Computed values

[MACE-MPA-0 (machine-learned potential)] triclinic Bi4GaIn3S4 (space group P1, triclinic) (remark: doubtful: it includes the strain energy of another functional's geometry): mixing enthalpy with respect to C2/m InBiS and C2/m GaBiS = 0.949 meV per atom